r2SCAN meta-GGA predicts that VCrMnAl (space group F-43m, no. 216) has an elastic constant (C11) of 258 GPa, an elastic constant (C12) of 68.9 GPa and an elastic constant (C44) of 132 GPa. r2SCAN+rVV10 predicts that Ba3TlBr (space group P21/m, no. 11) has an elastic constant (C44) of 9.6 GPa, an elastic constant (C55) of 7.2 GPa, an elastic constant (C66) of 20.5 GPa, an elastic constant (C15) of -1.9 GPa, an elastic constant (C25) of -0.3 GPa and an elastic constant (C35) of -3.5 GPa. r2SCAN+U+rVV10 gives MnTiF6·6H2O (space group R-3) an elastic constant (C15) of -0.4 GPa. r2SCAN meta-GGA gives KSn(SO4)F (space group P-1, no. 2) an elastic constant (C24) of 6.1 GPa, an elastic constant (C25) of -1.3 GPa, an elastic constant (C26) of -13.5 GPa, an elastic constant (C34) of -0.4 GPa, an elastic constant (C35) of 2.9 GPa and an elastic constant (C36) of 4.5 GPa. r2SCAN meta-GGA predicts that IrAsS (space group Pmn21, no. 31) has an elastic constant (C11) of 306 GPa, an elastic constant (C12) of 139 GPa, an elastic constant (C13) of 76.0 GPa, an elastic constant (C22) of 263 GPa, an elastic constant (C23) of 83.6 GPa and an elastic constant (C33) of 393 GPa. r2SCAN meta-GGA gives V3MnGa2C2 (space group P3m1) an elastic constant (C11) of 319 GPa, an elastic constant (C12) of 76.3 GPa, an elastic constant (C13) of 115 GPa, an elastic constant (C33) of 312 GPa, an elastic constant (C44) of 134 GPa and an elastic constant (C14) of 1.7 GPa. r2SCAN meta-GGA gives Sr4Rh3C5 (space group C2/m, no. 12) an elastic constant (C11) of 114 GPa, an elastic constant (C12) of 36.8 GPa, an elastic constant (C13) of 84.1 GPa, an elastic constant (C22) of 161 GPa, an elastic constant (C23) of 42.8 GPa and an elastic constant (C33) of 99.3 GPa. r2SCAN meta-GGA gives Pt3CuGa (space group C2/c, no. 15) an elastic constant (C46) of -13.1 GPa. r2SCAN meta-GGA gives Y5Mg4Al (space group P4/mmm, no. 123) an elastic constant (C11) of 65.9 GPa, an elastic constant (C12) of 35.6 GPa, an elastic constant (C13) of 40.1 GPa, an elastic constant (C33) of 64.4 GPa, an elastic constant (C44) of 53.7 GPa and an elastic constant (C66) of 45.6 GPa. r2SCAN meta-GGA predicts that AgSbAsO6 (space group C2/c, no. 15) has an elastic constant (C44) of 33.9 GPa, an elastic constant (C55) of 28.0 GPa, an elastic constant (C66) of 74.3 GPa, an elastic constant (C15) of 6.0 GPa, an elastic constant (C25) of 1.5 GPa and an elastic constant (C35) of 12.2 GPa. r2SCAN meta-GGA predicts that Ta5Co (space group C2/m, no. 12) has an elastic constant (C46) of 6.0 GPa. r2SCAN meta-GGA gives Cu3AuZn4 (space group P4/mmm, no. 123) an elastic constant (C11) of 175 GPa, an elastic constant (C12) of 96.8 GPa, an elastic constant (C13) of 131 GPa, an elastic constant (C33) of 141 GPa, an elastic constant (C44) of 76.0 GPa and an elastic constant (C66) of 49.6 GPa. r2SCAN meta-GGA predicts that Sr2Rh2Si (space group C2/c) has an elastic constant (C46) of 5.2 GPa. r2SCAN meta-GGA predicts that Sc2Ru2Al (space group Immm) has an elastic constant (C44) of 21.0 GPa, an elastic constant (C55) of 60.0 GPa and an elastic constant (C66) of 21.2 GPa. r2SCAN meta-GGA predicts that La2RhSi (space group P21/m, no. 11) has an elastic constant (C46) of 1.8 GPa. r2SCAN meta-GGA predicts that YScW2N6 (space group C2/c) has an elastic constant (C11) of 208 GPa, an elastic constant (C12) of 96.5 GPa, an elastic constant (C13) of 113 GPa, an elastic constant (C22) of 127 GPa, an elastic constant (C23) of 97.9 GPa and an elastic constant (C33) of 235 GPa. r2SCAN+U gives Li4CrSbO6 (space group C2, no. 5) an elastic constant (C46) of -22.5 GPa. r2SCAN meta-GGA predicts that Na2Zn3F8 (space group C2/m, no. 12) has an elastic constant (C44) of 23.8 GPa, an elastic constant (C55) of 21.7 GPa, an elastic constant (C66) of 12.2 GPa, an elastic constant (C15) of -1.3 GPa, an elastic constant (C25) of -2.7 GPa and an elastic constant (C35) of -10.3 GPa. r2SCAN meta-GGA predicts that NbGe2 (niobium digermanide) (space group P6222, no. 180) has an elastic constant (C11) of 287 GPa, an elastic constant (C12) of 69.8 GPa, an elastic constant (C13) of 74.1 GPa, an elastic constant (C33) of 397 GPa and an elastic constant (C44) of 112 GPa. r2SCAN meta-GGA predicts that HfTaB4 (space group Immm) has an elastic constant (C44) of 258 GPa, an elastic constant (C55) of 254 GPa and an elastic constant (C66) of 255 GPa. r2SCAN meta-GGA predicts that SrSc2(SeO3)4 (space group P-1, no. 2) has an elastic constant (C24) of 11.4 GPa, an elastic constant (C25) of -4.6 GPa, an elastic constant (C26) of -2.5 GPa, an elastic constant (C34) of 14.9 GPa, an elastic constant (C35) of 11.7 GPa and an elastic constant (C36) of 9.5 GPa. r2SCAN meta-GGA gives MnTi4S8 (space group C2/m) an elastic constant (C44) of 59.5 GPa, an elastic constant (C55) of 31.3 GPa, an elastic constant (C66) of 22.9 GPa, an elastic constant (C15) of -2.2 GPa, an elastic constant (C25) of 3.1 GPa and an elastic constant (C35) of -22.3 GPa. r2SCAN meta-GGA predicts that Y2MgCu4Ga3 (space group P-4m2, no. 115) has an elastic constant (C11) of 118 GPa, an elastic constant (C12) of 78.7 GPa, an elastic constant (C13) of 80.3 GPa, an elastic constant (C33) of 113 GPa, an elastic constant (C44) of 36.0 GPa and an elastic constant (C66) of 41.3 GPa. r2SCAN meta-GGA predicts that La2CrVS6 (space group P21/c) has an elastic constant (C44) of 57.5 GPa, an elastic constant (C55) of 38.7 GPa, an elastic constant (C66) of 38.1 GPa, an elastic constant (C15) of -1.8 GPa, an elastic constant (C25) of 0.3 GPa and an elastic constant (C35) of 4.1 GPa.